DFT results

When the (101) surface of Ba2SrRuO6 (I4/m) (ending in half a plane of Sr over O) is calculated with r²SCAN, the tensile surface stress averaged over directions is 1.2 N/m. When a (001)-oriented surface of Pt2CuAl intermetallic (P4/mmm, #123) (terminated by a half layer of CuAl over 2 Pt) is calculated with r²SCAN, the tensile surface stress averaged over directions is 0.9 N/m. When the C3H9AsN6O4 (010) surface (P-1, #2) (terminated by H over N) is calculated with r2SCAN+rVV10, the tensile surface stress averaged over directions is 0.0 N/m. When a (114)-oriented surface of TiRh4In3 intermetallic (I4/mmm, #139) (terminated by TiRh4In3 over TiRh4In3) is calculated with r²SCAN, the tensile surface stress averaged over directions is 2.8 N/m. We ran r²SCAN on a (001)-oriented surface of Y2Mg3Ag2 intermetallic (C2/m, #12) (terminated by Mg over Y) and found that its tensile surface stress averaged over directions is 1.0 N/m. We ran r²SCAN on a (10-10)-oriented surface of Yb2Sn intermetallic (P63/mmc, #194) (terminated by a half layer of Yb over YbSn) and found that its tensile surface stress averaged over directions is 0.4 N/m. We ran r²SCAN on the orthorhombic PtSi (100) surface (Pnma, #62) (terminated by Si over 2 Pt) and found that its tensile surface stress averaged over directions is 3.0 N/m. When the D019 WIr3 (10-11) surface (terminated by WIr over 2 Ir) is calculated with r²SCAN, the tensile surface stress averaged over directions is 3.6 N/m. We ran r²SCAN on the orthorhombic MnP (001) surface (terminated by P over Mn) and found that its tensile surface stress averaged over directions is -1.4 N/m. When the (0001) surface of VB3 (R-3m) (ending in B over B and V) is calculated with r²SCAN, the tensile surface stress averaged over directions is 0.5 N/m. When a (10-1)-oriented surface of SrP7 (strontium phosphide) (P21/c, #14) (terminated by Sr over P) is calculated with r²SCAN, the tensile surface stress averaged over directions is 0.5 N/m. We ran r²SCAN on the CrB-type VB (001) surface (terminated by VB over VB) and found that its tensile surface stress averaged over directions is 2.8 N/m. When the ZnC4N2S4O8F12 (100) surface (P21/c, #14) (terminated by F over F) is calculated with r2SCAN+rVV10, the tensile surface stress averaged over directions is 0.0 N/m. We ran r2SCAN+rVV10 on a (001)-oriented surface of Ba7SnBi2O2 (barium tin bismuth oxide) (I4/mmm, #139) (terminated by Ba over Bi) and found that its tensile surface stress averaged over directions is 0.4 N/m. We ran r²SCAN on a (010)-oriented surface of Y2Co3Si5 (yttrium cobalt silicide) (C2/c, #15) (terminated by Si over Si and Y2Co2) and found that its tensile surface stress averaged over directions is 1.2 N/m. We ran r²SCAN on the Rh2GeSb (110) surface (Pmc21, #26) (terminated by GeSb over Rh) and found that its tensile surface stress averaged over directions is 0.0 N/m. We ran r²SCAN on a (01-12)-oriented surface of Sc2HfN2 (scandium hafnium nitride) (R-3m, #166) (terminated by Sc over N) and found that its tensile surface stress averaged over directions is 1.4 N/m. When a (110)-oriented surface of Sr6Mg2N (strontium magnesium nitride) (Fm-3m, #225) (terminated by 2 Sr over Sr2Mg2N) is calculated with r²SCAN, the tensile surface stress averaged over directions is 0.1 N/m. We ran r²SCAN on the (001) surface of KBaPO4 (Pnma) (ending in Ba over 2 O) and found that its tensile surface stress averaged over directions is 0.1 N/m. When a (100)-oriented surface of Ru2AlSn intermetallic (Fm-3m, #225) (terminated by a half layer of AlSn over 2 Ru) is calculated with r²SCAN, the tensile surface stress averaged over directions is 1.9 N/m. When a (010)-oriented surface of Mo2N (molybdenum nitride) (Pbcn, #60) (terminated by N over 2 Mo) is calculated with r²SCAN, the tensile surface stress averaged over directions is 0.8 N/m. When a (10-12)-oriented surface of Sc2MgZn3 intermetallic (P-3m1, #164) (terminated by Sc2MgZn3 over Sc2MgZn3) is calculated with r²SCAN, the tensile surface stress averaged over directions is 1.0 N/m. We ran r²SCAN on a (021)-oriented surface of Sr4RhTaO8 (strontium rhodium tantalum oxide) (Cmmm, #65) (terminated by a half layer of Rh over O) and found that its tensile surface stress averaged over directions is -0.2 N/m. We ran r²SCAN on a (101)-oriented surface of TiAu2 intermetallic (I4/mmm, #139) (terminated by a half layer of Ti over Au) and found that its tensile surface stress averaged over directions is 0.2 N/m.